Ge$_{3}$N$_{4}$ in P3m1
functional: DFT (r2SCAN)
atomic volume: 11.1 Å^3/atom

RuGdC$_{2}$ in Cmcm
functional: DFT (r2SCAN)
bulk modulus: 176 GPa

NbTaTe in P4/nmm
functional: r²SCAN+rVV10
formation energy from the elements: -0.27 eV per atom

LiCuF4 in I41md
functional: DFT (r2SCAN)
maximum altermagnetic spin splitting: 0.28 eV
mean altermagnetic spin-splitting energy ⟨ΔE⟩: 0.036 eV
energy gain of the most stable altermagnetic configuration over the lowest non-altermagnetic one: 9.4 meV per magnetic atom